Calculated properties

Ag3AlGa2S6 in P31m, no. 157 (P31m ordered phase, 33% dissimilar pairs) was studied in HSEsol (remark: doubtful: it includes the strain energy of another functional's geometry), where its energy difference ΔE with respect to the P31m arrangement having 67% dissimilar-atom pairs equals -0.383 meV/atom.
Within r2SCAN meta-GGA, In3AlGa2P3Sb3 in P31m, no. 157 (P31m ordered phase, 33% dissimilar pairs) is found to have an energy difference ΔE with respect to the P31m arrangement having 67% dissimilar-atom pairs of -0.255 meV/atom.